Computed values

With DFT (PBEsol), we obtain for HfCs2Br5I [I4mm, No. 107] (-2% [110] uniaxial strain) a cell volume per atom of 36.2 Å³/atom.

Calculations on CrB-type NiB with HSE03 yield a lowest zone-centre optic mode frequency (negative when imaginary) of 201.6 1/cm.

Calculations on MgPd2Pt [P4/mmm, No. 123] with rSCAN yield a N(E) within ~0.2 eV of EF of 0.876 states/eV per atom and a Fermi velocity averaged over the Fermi surface of 3.607 10⁵ m/s.

With r2SCAN meta-GGA, we obtain for AuLaSi [Pmmm, No. 47] a N(E) within ~0.2 eV of EF of 0.427 states/eV per atom, a directionally averaged bare plasma frequency of 3.347 eV and a direction-averaged resistivity scaling figure of merit (ρ0λ) of 23.62 10⁻¹⁶ Ω m².

Calculations on Sc2SiTe [R-3m, No. 166] (+1% biaxial strain parallel to (10-10)) with r2SCAN meta-GGA (remark: without LO-TO splitting) yield a highest-frequency Γ mode without LO–TO splitting of 312 1/cm.

With HISS+SOC, we obtain for GaCu2Zr [Fm-3m, No. 225] (-0.75% [111] uniaxial strain) a N(E) within ~0.2 eV of EF of 0.222 states/eV per atom, a Fermi velocity averaged over the Fermi surface of 9.874 10⁵ m/s, an elastic strain energy of 0.461 meV per atom and an applied uniaxial stress (σ > 0 for tension) of -1.380 GPa.

Calculations on Mg4GeSe3S2 [Cm, No. 8] with DFT (PBEsol) yield a lowest zone-centre optic mode frequency (negative when imaginary) of 77.91 1/cm.

With DFT (PBEsol), we obtain for V2CN [Amm2] a B0 of 288 GPa.

Calculations on VRh2Pd [P4/mmm] with HSEsol yield a Fermi velocity averaged over the Fermi surface of 3.969 10⁵ m/s.

With HSE06 hybrid DFT, we obtain for BSi2As [I-42d, No. 122] (under 3 GPa) a cell parameter a of 5.035 Å, a c lattice constant of 9.945 Å, a D_calc of 3.738 g/cm³, a mean nearest-neighbour (NN) spacing of 2.096 Å, a minimum first-shell distance around As of 2.369 Å and a longest As–neighbour distance in the first coordination sphere of 2.369 Å.

Calculations on PdHf [Cmcm, No. 63] with r²SCAN+SOC yield a computed energy gap of 0.00 eV.

With DFT (PBEsol), we obtain for Ni2PdSc3 [P4/mmm, No. 123] an electrical resistivity at 300 K of 10.5 μΩ-cm.

With evGW@r²SCAN, we obtain for ordered ZnS0.5Se0.5 [P6_3mc, No. 186] a computed energy gap of 3.25 eV.

With DFT (PBEsol), we obtain for SnBaK2I6 [R3, No. 146] an elastic stiffness coefficient c33 of 14.81 GPa, an elastic stiffness coefficient c44 of 5.14 GPa, a Hill-averaged Poisson ratio of 0.381, a polycrystalline longitudinal sound velocity of 2.228 km/s, a polycrystalline shear wave velocity of 0.977 km/s and a θD from elastic constants of 90.96 K.

Calculations on TlCs3F4 [R3m, No. 160] with PET-MAD-S 1.6 (machine-learned potential) yield a cell volume per atom of 26.3 Å³/atom.

With DFT (PBEsol), we obtain for Fe4Ca2B4ON [Cmmm, No. 65] a cell volume per atom of 10.3 Å³/atom.